DFT results

Crystal	Space group	Theory	Density [g/cm³]	Energy above competing phases [meV/atom]	Cohesive energy [eV/atom]	States at Fermi level [per eV per atom]
B₄Ir₂Rh₃Sr₂	Fddd, No. 70	DFT (r2SCAN)	9.64	11	6.01	0.36
BOs₃Pa	P6̄m2, No. 187	r²SCAN+rVV10	18.02	285	7.92	0.94